Crystal; System; Theory; Remark; Electron-impact TICS at 100 eV [Å²]; Electron-impact TICS at 200 eV [Å²]; Electron-impact TICS at 500 eV [Å²]; Electron-impact TICS at 1000 eV [Å²]
gaseous CH2CHO; name: vinoxy radical; binary-encounter-Bethe (BEB) theory on Hartree-Fock orbitals with an ωB97M-V threshold; not checked against measurements; 5.63; 4.68; 2.85; 1.75
gaseous SiF3(SH); name: trifluoro(sulfanyl)silane; binary-encounter-Bethe (BEB) theory on Hartree-Fock orbitals with an ωB97M-V threshold; not checked against measurements; 8.03; 6.94; 4.38; 2.74
gaseous SiH3(OAc); name: (acetato)silane; binary-encounter-Bethe (BEB) theory on Hartree-Fock orbitals with an ωB97M-V threshold; not checked against measurements; 10.4; 8.57; 5.16; 3.16
gaseous SiS; name: silicon monosulfide; binary-encounter-Bethe (BEB) theory on Hartree-Fock orbitals with an ωB97M-V threshold; not checked against measurements; 6.72; 4.84; 2.64; 1.55
gaseous SnCl4(SMe2); name: tetrachloro(dimethyl sulfide)tin; binary-encounter-Bethe (BEB) theory on Hartree-Fock orbitals with an ωB97M-V threshold; not checked against measurements; 23.0; 17.8; 10.2; 6.11
gaseous [TaCl5]2; name: tantalum pentachloride dimer; binary-encounter-Bethe (BEB) theory on Hartree-Fock orbitals with an ωB97M-V threshold; "not checked against measurements; Hartree-Fock's electronic state may differ from DFT's"; 34.7; 27.3; 15.8; 9.55
gaseous InCl2(OCH2CF3); name: dichloro(2,2,2-trifluoroethoxo)indium; binary-encounter-Bethe (BEB) theory on Hartree-Fock orbitals with an ωB97M-V threshold; not checked against measurements; 16.7; 14.3; 9.03; 5.65
gaseous As(CF3)3; name: tris(trifluoromethyl)arsine; binary-encounter-Bethe (BEB) theory on Hartree-Fock orbitals with an ωB97M-V threshold; not checked against measurements; 14.5; 13.6; 9.12; 5.85
gaseous NbF5(PH3); name: pentafluoro(phosphine)niobium; binary-encounter-Bethe (BEB) theory on Hartree-Fock orbitals with an ωB97M-V threshold; "not checked against measurements; Hartree-Fock's electronic state may differ from DFT's"; 11.5; 10.4; 6.74; 4.27
gaseous BBr3; name: boron tribromide; binary-encounter-Bethe (BEB) theory on Hartree-Fock orbitals with an ωB97M-V threshold; not checked against measurements; 12.1; 9.12; 5.12; 3.05
gaseous Mg(OAc)2; name: bis(acetato)magnesium; binary-encounter-Bethe (BEB) theory on Hartree-Fock orbitals with an ωB97M-V threshold; not checked against measurements; 15.1; 12.7; 7.85; 4.86
gaseous BH3(NCMe); name: (acetonitrile)trihydridoboron; binary-encounter-Bethe (BEB) theory on Hartree-Fock orbitals with an ωB97M-V threshold; not checked against measurements; 8.94; 7.04; 4.11; 2.49
gaseous RuF2Cl; name: chlorodifluororuthenium; binary-encounter-Bethe (BEB) theory on Hartree-Fock orbitals with an ωB97M-V threshold; "not checked against measurements; Hartree-Fock's electronic state may differ from DFT's"; 8.77; 7.60; 4.82; 3.02
gaseous CaBr2; name: calcium dibromide; binary-encounter-Bethe (BEB) theory on Hartree-Fock orbitals with an ωB97M-V threshold; not checked against measurements; 10.9; 7.85; 4.29; 2.52
gaseous ClOF; name: fluorooxochlorine; binary-encounter-Bethe (BEB) theory on Hartree-Fock orbitals with an ωB97M-V threshold; not checked against measurements; 5.06; 4.45; 2.84; 1.78
gaseous LaCl3(AsH3); name: (arsine)trichlorolanthanum; binary-encounter-Bethe (BEB) theory on Hartree-Fock orbitals with an ωB97M-V threshold; "not checked against measurements; Hartree-Fock's electronic state may differ from DFT's"; 18.1; 13.8; 7.84; 4.68
gaseous SnH2Me2; name: dihydridodimethyltin; binary-encounter-Bethe (BEB) theory on Hartree-Fock orbitals with an ωB97M-V threshold; not checked against measurements; 10.1; 7.68; 4.34; 2.59
gaseous Al(SiCl3)Cl2; name: dichloro(trichlorosilyl)aluminium; binary-encounter-Bethe (BEB) theory on Hartree-Fock orbitals with an ωB97M-V threshold; not checked against measurements; 18.8; 14.5; 8.26; 4.94
gaseous ZnH(CF3); name: hydrido(trifluoromethyl)zinc; binary-encounter-Bethe (BEB) theory on Hartree-Fock orbitals with an ωB97M-V threshold; not checked against measurements; 7.24; 6.77; 4.66; 3.05
gaseous GeCl3(OMe); name: trichloro(methoxy)germane; binary-encounter-Bethe (BEB) theory on Hartree-Fock orbitals with an ωB97M-V threshold; not checked against measurements; 15.0; 11.9; 6.95; 4.20
gaseous RuF2Cl2; name: dichlorodifluororuthenium; binary-encounter-Bethe (BEB) theory on Hartree-Fock orbitals with an ωB97M-V threshold; "not checked against measurements; Hartree-Fock's electronic state may differ from DFT's; a ground state's spin is unsure"; 11.1; 9.50; 5.93; 3.69
gaseous HfMeCl3; name: trichloro(methyl)hafnium; binary-encounter-Bethe (BEB) theory on Hartree-Fock orbitals with an ωB97M-V threshold; "not checked against measurements; Hartree-Fock's electronic state may differ from DFT's"; 14.9; 11.7; 6.77; 4.08
gaseous GaBr3(C2H4); name: tribromo(ethylene)gallium; binary-encounter-Bethe (BEB) theory on Hartree-Fock orbitals with an ωB97M-V threshold; not checked against measurements; 18.0; 13.9; 8.11; 4.94
gaseous GeF3; name: trifluorogermyl radical; binary-encounter-Bethe (BEB) theory on Hartree-Fock orbitals with an ωB97M-V threshold; not checked against measurements; 5.22; 4.80; 3.18; 2.02
gaseous AlCl(OH)2; name: chlorodihydroxoaluminium; binary-encounter-Bethe (BEB) theory on Hartree-Fock orbitals with an ωB97M-V threshold; not checked against measurements; 8.59; 7.02; 4.22; 2.58
gaseous CoOCl; name: chlorooxocobalt; binary-encounter-Bethe (BEB) theory on Hartree-Fock orbitals with an ωB97M-V threshold; "not checked against measurements; its ionization threshold is unsure; Hartree-Fock's electronic state may differ from DFT's"; 7.06; 6.03; 3.85; 2.43
gaseous SiF4(py); name: tetrafluoro(pyridine)silicon; binary-encounter-Bethe (BEB) theory on Hartree-Fock orbitals with an ωB97M-V threshold; not checked against measurements; 16.1; 14.0; 8.88; 5.55
gaseous SnCl3(NCO); name: trichloro(isocyanato)tin; binary-encounter-Bethe (BEB) theory on Hartree-Fock orbitals with an ωB97M-V threshold; not checked against measurements; 14.9; 11.9; 7.02; 4.26
gaseous YCl3(PH3); name: trichloro(phosphine)yttrium; binary-encounter-Bethe (BEB) theory on Hartree-Fock orbitals with an ωB97M-V threshold; "not checked against measurements; Hartree-Fock's electronic state may differ from DFT's"; 16.9; 13.0; 7.43; 4.45
gaseous MoO2Cl2(py); name: dichlorodioxo(pyridine)molybdenum; binary-encounter-Bethe (BEB) theory on Hartree-Fock orbitals with an ωB97M-V threshold; "not checked against measurements; Hartree-Fock's electronic state may differ from DFT's"; 22.6; 18.5; 11.1; 6.82
gaseous InCl2(OMe); name: dichloro(methoxo)indium; binary-encounter-Bethe (BEB) theory on Hartree-Fock orbitals with an ωB97M-V threshold; not checked against measurements; 13.7; 11.2; 6.79; 4.18
gaseous PdOF; name: fluorooxopalladium; binary-encounter-Bethe (BEB) theory on Hartree-Fock orbitals with an ωB97M-V threshold; "not checked against measurements; Hartree-Fock's electronic state may differ from DFT's"; 6.85; 6.17; 4.04; 2.56